Calculations on Mn4Co3Ni (P4/mmm) with AM05 yield a calculated electronic band gap of 0.00 eV. With WC, we obtain for AgRuSnZn (F4̄3m, #216) (on the lattice of RuRhZnSn) a calculated electronic band gap of 0.00 eV. With HSE, we obtain for MgAl2Si2 (P-3m1) a calculated electronic band gap of 0.00 eV. With rev-vdW-DF2, we obtain for BaSrV2O7 (C2) a calculated electronic band gap of 3.23 eV. With DD-r2SCANH, we obtain for ordered Ga₀.₂Al₀.₈N (I4/m, #87) (+1.5% uniaxial strain along [001], other dimensions held) a calculated electronic band gap of 5.25 eV. Calculations on ordered Ti₀.₅Zr₀.₅S₁.₅Se₀.₅ (Cm, #8) with PBEsol+DMFT yield a calculated electronic band gap of 0.39 eV. Calculations on tin sesquioxide (P2₁/c, #14) (-2.25% biaxial strain in the (001) plane) with r2SCAN+D3(BJ) yield a calculated electronic band gap of 1.65 eV. Calculations on Hg3Mg5S5Se3 (P3m1) with GGA-PBEsol yield a calculated electronic band gap of 0.29 eV.